| Compound | Symmetry | Method | Remark | Magnetic moment per atom [μB per atom] |
|---|---|---|---|---|
| ErFeZn2 | R3m | r2SCAN | 4f moments left out | 0.00 |
| Al1 Dy2 Fr1 O5 | No. 187 | r2SCAN | 4f moments left out | 0.00 |
| Eu1 Nb2 V2 | No. 14 | r2SCAN | - | 0.00 |
| Hf2 Ni3 V5 | No. 11 | r2SCAN | the magnetic order is undecided | 0.00 |
| Ni$_{2}$·H$_{2}$O | No. 35 | r2SCAN+rVV10 | the magnetic order is undecided | 0.29 |
| FeSeF7 | P21/c | r2SCAN+U+rVV10 | - | 0.00 |
| As1 Nb1 O3 | No. 15 | r2SCAN+rVV10 | - | 0.00 |
| Mo5 N8 V2 | No. 157 | r2SCAN | - | 0.00 |
| Al2Zr3P8O24F10 | P-1 | r2SCAN+rVV10 | - | 0.00 |
| As4 Mo5 | No. 87 | r2SCAN | - | 0.00 |
| In1 N3 W1 | No. 122 | r2SCAN | - | 0.00 |
| VPd6Te2 | I4mm | r2SCAN | - | 0.00 |
| Cd1 Cs1 Nd1 Te3 | No. 63 | r2SCAN+rVV10 | 4f moments left out | 0.00 |
| Br7 Ge1 Pt1 Sm1 | No. 12 | r2SCAN+rVV10 | 4f moments left out | 0.00 |
| Ag2HfTiO5 | Cmcm | r2SCAN | - | 0.00 |
| Al2 Ca1 Cu3 O12 Os2 | No. 201 | r2SCAN+U | - | 0.15 |